binary-encounter-Bethe (BEB) theory on G0W0 levels//ωB97X-D3(BJ) gives gaseous BMe(NEt2) (name: (diethylamido)(methyl)boron) (remark: not checked against measurements) a total electron-impact ionization cross section at 8 eV of 0.149 Å², a total electron-impact ionization cross section at 10 eV of 0.548 Å², a total electron-impact ionization cross section at 12 eV of 1.09 Å², a total electron-impact ionization cross section at 15 eV of 2.81 Å², a total electron-impact ionization cross section at 20 eV of 7.17 Å² and a total electron-impact ionization cross section at 30 eV of 13.5 Å².

DD-RSH-CAM predicts that a $\mathrm{Rh_{Al}}$ center in ordered Ga$_{0.75}$Al$_{0.25}$P [P$\bar{4}$3m] (an ordered alloy) (remark: less sure for a partly filled d or f shell; a charge may not be stable) has a transition level above valence band (-1/-2) of 2.16 eV and a transition level below conduction band (-1/-2) of 0.21 eV.

HSE06-D3(BJ)//r2SCAN+rVV10 with a CCSD(T) cluster correction predicts that the etch step (*O)SiF3 + HF(g) → *OH + SiF4(g) (HF breaking the last Si-O back bond, with a neighbouring group of the surface as the proton's relay; once the site has reacted with 2 HF) on amorphous SiO2 with 1.4 free OH per nm² (at the Si that starts bonded to F at 1.56, F at 1.57, F at 1.58 and O at 1.59 Å, whose 1.59 Å bond breaks, 1.45 nm² cell) (remark: r2SCAN+rVV10 missed its lab check on barriers; a higher saddle may lie on the way; one patch of a glass that a learned potential made; one site of one small amorphous model; the saddle covers only a later part of the step; the surface is metastable, as it has a lower form) has an activation barrier (from the adsorbed state) of 2.00 eV and a transition-state energy (relative to the separated reactants) of 1.61 eV.

B3LYP-D4/C-PCM gives the fourth transition state in the aqueous cleavage of the Si-O bond of SiF-O at a corner of the cube Si8O12, whose other corners bear H (a cluster model of SiO2) by HF2⁻ (3 further explicit waters, etchant at 1 mol/L, associative path; at this point: Si-O breaks) a Si-O distance (bond to the leaving group) of 2.826 Å and a magnitude of the imaginary frequency of 35 cm-1.

optB88-vdW//rev-vdW-DF2 predicts that the reaction Mo(NH2)(PF3)5* → Mo(NH2)(PF3)4* + PF3* on Mo/N-terminated β-Mo2N(001) (remark: this method puts whole depositions too far uphill) has a reaction energy (each species adsorbed separately) of -2.42 eV.

DFT (PBEsol) gives ordered Bi-for-N substitution (1 per 8 N sites) in AlN [P6$_{3}$mc] (wurtzite structure, neutral Al8N7Bi cell of symmetry P3m1) a mean lattice constant a (of the host's cell) of 3.275 Å and a mean lattice constant c (of the host's cell) of 5.275 Å.

DFT (PBEsol) gives the band of the wag of NH2 bonded to N and Rh (mixed with the bend of NH bonded to N and two Rh; one mode per cell) at the reacting site after the step N2H4 → NHNH2* + H* (N2H4 dissociates at a bond to H) on bare Rh(111) (1.0 nm² cell) (remark: not checked against measurements; the product may have lower forms) an infrared intensity (per cell, field normal to the surface) of 21 km/mol.

RPBE ΔSCF on r2SCAN+rVV10 geometries predicts that a Cl atom (in Cl4Mo; bonded to Mo; Cl-Mo 2.31 Å) of the adsorbed product of the step MoCl5 → MoCl4* + Cl* on adsorbate-free Au(111) (coverage 0.86 per nm²) (remark: its lab check passed, but had no case like this; the real surface's full reconstruction is left out; the product may have lower forms) has a core-level Cl 2p3/2 binding energy (from the Fermi level, calibrated to one measured line) of 197.88 eV.

TASK on r2SCAN geometries gives In$_{2}$O$_{3}$ (Ia-3) doped with hafnium to 4.8×10²⁰ cm⁻³ (1.56% of the indium sites) (periodic array of neutral dopants, site beside 6 O, at the undoped r2SCAN lattice, site symmetry 2, no spin-orbit coupling) (remark: not checked against measurements; another form is close in energy, and other methods may prefer it) a number of free electrons per dopant of 1.

r2SCAN+rVV10 on rev-vdW-DF2 geometries predicts that an ordered monolayer of the alcohol C10H5F17O (R-OH → RO* + H*, R = 1H,1H,2H,2H-perfluorodecyl, H* on a surface anion) on bare GaN(10-10) (2.03 molecules per nm², 1 per cell) (remark: not checked against measurements) has a reaction energy per molecule (from the uncoated surface and the gas, negative if favourable) of -3.61 eV.

HISS gives a $\mathrm{Se_{O}}$ center in beta-Ga$_{2}$O$_{3}$ [C2/m] (on the O site with 4 Ga neighbours at a mean 2.01 Å, net spin 0 μB at charge +4 and 1 μB at charge +3, in a metastable form at charge +3) (remark: it has rearranged away from the named sites; one charge is never the lowest (negative U); an unsure charge correction; from an extrapolated curve; such values missed their lab check) a relaxation energy (charge +3, from the geometry of charge +4) of 2.47 eV and a Huang Rhys factor (charge +3, from the geometry of charge +4) of 61.

r2SCAN (VASP) gives Na_i at a (4,1)-type SF on the (0001) plane in CSi [P6$_{3}$mc] (4H polytype, Zhdanov numbers counted towards the Si face, charge +1) (remark: not checked against measurements; uncertain by about 0.005 eV from the potential step across the fault) a segregation energy (on the lowest site near the fault's middle, negative if bound, from the side of the polar fault on which the guest's energy is lower) of 0.115 eV.

rev-vdW-DF2 predicts that the reaction HfCp2NCl* → HfCp2N* + Cl* on Hf/N-terminated HfN(100) (remark: this method puts whole depositions too far uphill; an adsorbate's ring lies on the surface, and has nearly left its metal) has a reaction energy (each species adsorbed separately) of -0.47 eV.

HSE06 on r2SCAN+rVV10 geometries gives cation–anion codoped Pca2₁ ZrO$_{2}$ (La on 3.12% of cation sites, H on 1.56% of anion sites) (stress-free, one quasi-random Zr31LaO63H cell) (remark: not checked against measurements) a computed band gap (counting any defect levels) of 5.42 eV.

r2SCAN meta-GGA gives an In atom (bonded to 6 O at 2.16 to 2.30 Å) in amorphous phase of In-Ga-Zn-O with 5:1:3 cation stoichiometry (defect-free, quenched sample 6) (remark: such values missed their lab check, which had only other elements; a learned potential made the glass) a quadrupole coupling C_Q of ¹¹⁵In of -147 MHz and a field-gradient asymmetry η of 0.34.

HSE06 on r2SCAN geometries predicts that an O atom (bonded to 3 Ga and 1 Zn; 3.07 Å from the defect) at an O vacancy holding one H (charge -1; as H on metal; the missing O was bonded to 2 Ga; nearest metals Ga at 1.9 Å, Ga at 2.3 Å, Zn at 2.6 Å, Ga at 2.9 Å and Zn at 3.0 Å) in amorphous phase of In-Ga-Zn-O with 1:4:1 cation stoichiometry (remark: such values missed their lab check; a learned potential made the glass; metals trap two of the electrons, and in HSE06 such forms are almost never as stable as charge +1) has a quadrupole coupling C_Q of ¹⁷O of -1.43 MHz.